First-principles data

Within r²SCAN+rVV10 with HSE06 band edges, a Cr dopant on a Cd site (Cr(Cd)) in wurtzite CdSe (in the growth environment that most promotes this defect) is found to have a formation energy ΔE_f with the Fermi level at the center of the bandgap of 0.90 eV.
Within r²SCAN+rVV10 with HSE06 band edges, a vacancy on the Cl sublattice (V(Cl)) in C7H6Cl2N4 (P2_1/c) (Wyckoff position 4e at (0.21, 0.54, 0.84), chemical potentials fixed by the host's decomposition products) is found to have a formation energy ΔE_f with the Fermi level at the center of the bandgap of 1.55 eV.
Within r²SCAN+rVV10 with HSE06 band edges, the Se self-interstitial (Se(i)) in In2GeSe (I-42d) (in the growth environment that most promotes this defect) (remark: further charges may be stable) is found to have a formation energy ΔE_f with the Fermi level at the center of the bandgap of 2.04 eV.
The Sc self-interstitial (Sc(i)) in Sc2S3 (Fddd) (in the growth environment that most promotes this defect) was studied in r²SCAN with HSE06 band edges (remark: further charges may be stable), where its formation energy ΔE_f with the Fermi level at the center of the bandgap equals -2.00 eV.